Simulation summary

With DFT (r2SCAN), we obtain for PtCa3O6 [R-3] (at 600 K) a frequency below which heat is carried (50%) of 57 cm-1 and a frequency below which heat is carried (90%) of 144 cm-1. With DFT (r2SCAN), we obtain for La2ZnPdO6 [P21/c] (at 600 K) a frequency below which heat is carried (50%) of 51 cm-1 and a frequency below which heat is carried (90%) of 189 cm-1. Calculations on HgCuAgGeSe4 [I-4] (at 300 K) with r2SCAN+rVV10 yield a frequency below which heat is carried (50%) of 28 cm-1 and a frequency below which heat is carried (90%) of 92 cm-1. With DFT (r2SCAN), we obtain for Mg2BN2Cl [Pbca] (at 600 K) a frequency below which heat is carried (50%) of 54 cm-1 and a frequency below which heat is carried (90%) of 334 cm-1. Calculations on In2BaSe4 [I422] (at 300 K) with r2SCAN+rVV10 yield a frequency below which heat is carried (50%) of 38 cm-1 and a frequency below which heat is carried (90%) of 85 cm-1. With DFT (r2SCAN), we obtain for UNd3O6Cl3 [P63/m] (at 300 K) a frequency below which heat is carried (50%) of 47 cm-1 and a frequency below which heat is carried (90%) of 401 cm-1. With DFT (r2SCAN), we obtain for beta′-MoO3 (at 300 K) a frequency below which heat is carried (50%) of 88 cm-1 and a frequency below which heat is carried (90%) of 560 cm-1. Calculations on Sr2FeO3Cl [P4/nmm] (at 300 K) with r2SCAN+U yield a frequency below which heat is carried (50%) of 72 cm-1 and a frequency below which heat is carried (90%) of 310 cm-1. Calculations on Ca3Al2Se6O18 [R-3c] (at 300 K) with DFT (r2SCAN) yield a frequency below which heat is carried (50%) of 51 cm-1 and a frequency below which heat is carried (90%) of 97 cm-1. Calculations on double perovskite ReBa2LiO6 (at 300 K) with DFT (r2SCAN) yield a frequency below which heat is carried (50%) of 63 cm-1 and a frequency below which heat is carried (90%) of 350 cm-1. With DFT (r2SCAN), we obtain for TiP2S6 [Fdd2] (at 600 K) a frequency below which heat is carried (50%) of 34 cm-1 and a frequency below which heat is carried (90%) of 108 cm-1. With DFT (r2SCAN), we obtain for IrSb2 [P21/c] (at 300 K) a frequency below which heat is carried (50%) of 59 cm-1 and a frequency below which heat is carried (90%) of 120 cm-1.